DFT results

Compound	Case	Functional	Shortest bond from adsorbate Cl to surface Al [Å]	Shortest bond from adsorbate Ga to surface O [Å]	Largest change in Ga-Cl bond length on adsorption [Å]
GaCl3 adsorbed on bare α-Al2O3(0001)	coverage 0.73 per nm², intact	r2SCAN+rVV10	2.27	1.98	0.291